Crystal & Symmetry & Case & Theory & Remark & Result \\
\hline
(0001) face of ruthenium with 25% of its hcp hollows filled by oxygen in a 2×2 superstructure & - & surface Ru atom (bonded to O and 9 Ru, and to Ru of the adsorbate; 1.2 Å below the adsorbate-free surface's top heavy atom; one of 2 alike) beside reacted (benzene)(1,3-cyclohexadiene)ruthenium (split into C6H8Ru (on O and Ru) and C6H6 (with no bond to the surface)), at a coverage of 0.99/nm² & r2SCAN+rVV10 & other products may be lower & bond length Ru-O 2.03 Å; shortest bond length Ru-Ru 2.53 Å; longest bond length Ru-Ru 2.84 Å; bond length Ru-Ru (to the adsorbate) 2.55 Å \\
the gas-phase oxidative addition Ir(Me-amd)(CO) + CH3CH2I → Ir(Me-amd)(C2H5)I(CO) & - & Me-amd: N,N'-dimethylacetamidinate & ωB97X-D3(BJ) & - & C-I distance (broken bond, in the product) 3.54 Å; C-I Mayer bond order (broken bond, in the product) 0.03; Ir-C distance (new bond in the product) 2.06 Å; Ir-C Mayer bond order (new bond in the product) 1.00; Ir-I distance (new bond in the product) 2.60 Å; Ir-I Mayer bond order (new bond in the product) 0.84 \\
rutile tin dioxide & P4$_2$/mnm & gallium–niobium defect pair ($\mathrm{Ga_{Sn}}$–$\mathrm{Nb_{Sn}}$), charge +1, spin 1/2, about Cs symmetry, nucleus: Ga with 5 O at 1.91 to 2.17 Å, part of the defect, 2.17 Å from the atom with the most spin & HSE06 & - & quadrupole coupling eQVzz/h of ⁶⁹Ga 27.6 MHz; field-gradient asymmetry η 0.44; net spin on the atom (in its Voronoi cell) -0.007 electrons; net s spin on the atom (in its PAW sphere) -0.002 electrons; net p spin on the atom (in its PAW sphere) -0.004 electrons; net d spin on the atom (in its PAW sphere) -0.002 electrons \\
YAG (Y3Al5O12) & Ia-3d & Cu on Al's site, on the 16a site with 6 O neighbours at a mean 1.92 Å & r2SCAN & the spin is unsure & unpaired electrons (charge +2) 0.0; unpaired electrons (charge +1) 1; unpaired electrons (charge 0) 2; unpaired electrons (charge -1) 1; unpaired electrons (charge -2) 0.0; local moment on the Cu atom (charge +1, in its PAW sphere) 0.50 μB \\
the aqueous cleavage of the Si-N bond of Si(OSiH3)(NH2)2-NHSiH3 (a cluster model of silicon oxynitride) by HO2⁻ (keeping its O-O bond) & - & 3 further explicit waters, etchant at 1 mol/L, associative path & B3LYP-D4/C-PCM & this method missed its lab check; ωB97M-V's Si-N barriers are far below those from measured etch rates & Gibbs energy rise at 25 °C (between the two points that set ωB97M-V's barrier) 52.2 kJ/mol \\
thermal ALD of Ir on Ir(100) from Ir(cod)Cp, then O3 & - & doses: 10 Pa for 2 s then 100 Pa for 10 s, with 5 s purges, cod: 1,5-cyclooctadiene & a mean-field microkinetic model on r2SCAN+rVV10//rev-vdW-DF2 (worse than guessing on published processes) & this model missed its lab check; the model has no sink for the precursor's carbon, so any that stays limits growth; no growth of Ir, with solid IrO2 favoured; that may be false, as this functional puts deposition too far uphill & net Ir growth per cycle (100 °C) 0.00 atoms/nm²; net Ir growth per cycle (200 °C) 0.00 atoms/nm² \\
aqueous-phase scission of the silicon–oxygen bond in SiF$_3$-OSiH$_3$ (a molecular model for SiO$_2$) by the OH⁻ ion & - & 6 added explicit waters, c(etchant) = 1 mol/L, along the associative path & LC-ωPBE-D3(BJ)/SMD//B3LYP-D4 & this method missed its lab check; no saddle was found, so a constrained structure stands in for it & Gibbs energy of the first transition state relative to the separated reactants (Si-O forms and H transfer, 25 °C) 32.5 kJ/mol \\
defect-free fcc Cu & - & strained along the (11-1) normal at 0 K, transverse cell clamped, shear-free, in the smallest cell so no slip can occur & PBEsol & not checked against measurements & ideal tensile strength (the highest normal stress) 25.9 GPa \\
gallium zinc oxide (amorphous, 1 Ga per 2 Zn) & - & O atom (neighbours Zn at 1.92 Å (which has 4 O), Zn at 1.93 Å (4 O), Zn at 2.02 Å (3 O), Zn at 2.06 Å (5 O); 3.53 Å from the defect) at an O vacancy (charge 0; the missing O was bonded to 1 Ga and 3 Zn; nearest metals Zn at 1.7 Å, Zn at 1.8 Å, Zn at 1.9 Å, Ga at 3.0 Å and Zn at 3.2 Å) & r2SCAN & not checked against measurements; a learned potential made the glass; includes a lasting rearrangement of the glass; with the core hole its sign may differ & initial-state O 1s binding-energy shift (relative to its element's mean in the defect-free film) -0.46 eV; initial-state O 1s binding-energy shift (relative to the same atom without the defect) -0.47 eV \\
aqueous-phase ligand exchange [Co(H$_2$O)$_6$]²⁺ + C$_7$H$_5$O$_2$⁻ → [Co(C$_7$H$_5$O$_2$)(H$_2$O)$_5$]⁺ + H$_2$O & - & ligand, in any protonation state: benzoate & PBE0-D3(BJ)/SMD//B3LYP-D4 with no outer waters & the same calculation in ωB97M-V/SMD missed its lab check; the method's mean absolute error on like measurements is 10.0 log units & log10 of the binding constant at 25 °C 6.6 \\
gaseous SnCl3(NHMe) & - & name: trichloro(methylamido)tin & G0W0@ωB97X-D3(BJ)//ωB97X-D3(BJ) & not checked against measurements & binding energy of occupied level 8 (counted from the highest, with levels of like energy grouped) 15.6 eV; binding energy of occupied level 9 (counted from the highest, with levels of like energy grouped) 16.5 eV; binding energy of occupied level 10 (counted from the highest, with levels of like energy grouped) 17.7 eV; binding energy of occupied level 11 (counted from the highest, with levels of like energy grouped) 22.3 eV; binding energy of occupied level 12 (counted from the highest, with levels of like energy grouped) 25.0 eV; binding energy of occupied level 13 (counted from the highest, with levels of like energy grouped) 25.7 eV \\
amorphous gallium zinc oxide (5:1 Ga:Zn) with one O replaced by F & - & at the oxygen site whose three bonds to gallium measured 1.84, 1.92 and 1.96 Å before defect formation & HSE06 & a learned potential made the glass; not checked against measurements; one site in one model & Fermi level, counted upwards from the conduction band minimum, at which the ion takes two electrons and parts into a neutral O vacancy and a distant ion (charge +1) 0.27 eV \\
Cl substituting for Al at the Σ5 (310)[001] symmetric tilt grain boundary in θ-CuAl2 & - & solute concentration per unit boundary area: 1.1 nm⁻² & PBEsol + Landauer transport & the same calculation in r2SCAN missed its lab check on pure metals' clean boundaries; may include another fault beside the boundary; may not be converged & specific resistance added to the clean boundary's 0.191 fΩ m²; specific resistance 0.639 fΩ m²; mean electron reflection probability 37.9 %; Landauer conductance per area 0.5938 ×10¹⁵ S/m² \\
freestanding (101)-oriented tetragonal ZrO$_2$ (P42/nmc) thin film with a thickness of 6 cation layers & - & both faces clean, 1 O vacancy and 1 substitutional Be (Zr site, mid-film) per 45 Å² cell, (hkl) in the 3.6 × 3.6 × 5.2 Å setting & one-shot HSE06 on r2SCAN+rVV10 orbitals and geometries & not checked against measurements; the doped film is only metastable; the k-mesh can miss a band edge & ionisation energy (face with the higher vacuum level) 7.89 eV; ionisation energy (face with the lower vacuum level) 7.59 eV; electron affinity (face with the higher vacuum level) 2.46 eV; electron affinity (face with the lower vacuum level) 2.17 eV; calculated band gap (counting any surface states) 5.43 eV \\
amorphous InGaZnO$_4$ with 6.9 OH/nm² & - & band of the O-H stretch of OH bonded to Ga (one mode per cell) at the reacting site before the step O-H* + O-SiH3* → (O)2SiH2* + H2 (earlier: SiH3(NiPr2) binds at O-H and loses NiPr2 as HNiPr2), computational cell 1.2 nm² in area & r2SCAN+rVV10 & not checked against measurements; one small patch, and a learned potential made the glass & infrared intensity (per cell, field normal to the surface) 4.7 km/mol \\
β-Si$_3$N$_4$(0001) covered with NH$_2$ (6.0 nm⁻²) and NH (6.0 nm⁻²) & - & loss peak (mostly the antisymmetric C-H stretch of CH3 bonded to N; the lower in wavenumber of 2 such) in the infrared difference spectrum (after less before, reacting groups only, field normal to the surface, 20 cm-1 line width) of the step N-Hf(NH2)(NMe2)2* + NH3 → N-Hf(NH2)2(NMe2)* + HNMe2 (earlier: Hf(NMe2)4 binds at N-H and loses NMe2 as HNMe2, then NH3 replaces the grafted group's NMe2 with NH2, releasing HNMe2), computational cell 1.5 nm² in area & r2SCAN+rVV10 & not checked against measurements; the product may have lower forms & infrared intensity lost (per cell, as that of one line of the same height) 23 km/mol \\